formula, space group, system, theory, remark, ΔEf [eV]
stannite-type CZTS, -, "neutral antisite Cu on the Sn sublattice (Cu(Sn)), 32-atom supercell, elemental reference states", GGA-PBEsol, -, 1.25
hexagonal NbWS4, P-6m2, "neutral antisite W on the Nb sublattice (W(Nb)), 24-atom supercell, elemental reference states", GGA-PBE, doubtful: it includes the strain energy of another functional's geometry, 0.40
rhombohedral HfNb2VC4, R3m, "neutral vanadium-site vacancy (v(V)), 32-atom supercell, elemental reference states", DFT-LDA, doubtful: it includes the strain energy of another functional's geometry, 6.13
trigonal CoAuAl3, P3m1, "neutral Al-site vacancy (V(Al)) (11-fold site), 30-atom supercell, elemental reference states", GGA-PBEsol, doubtful: it includes the strain energy of another functional's geometry, 2.18
LiBO2, P21/c, "neutral O vacancy (4-fold site), 32-atom cell, from the pure elements", GGA-PBE, doubtful: it includes the strain energy of another functional's geometry, 6.40
hexagonal NbSiC2, P6_3mc, "neutral Nb-site vacancy (V(Nb)), 32-atom supercell, elemental reference states", GGA-PBE, doubtful: it includes the strain energy of another functional's geometry, 2.96
In2Al3As5, Cm, "neutral As vacancy (site 4 of 5), 30-atom cell, from the pure elements", r2SCAN meta-GGA, doubtful, 2.36
trigonal ZrSiC2, P3m1, "neutral C-site vacancy (V(C)) (site 3 of 6), 36-atom supercell, elemental reference states", SevenNet-0+D3(BJ) (machine-learned potential), -, 0.91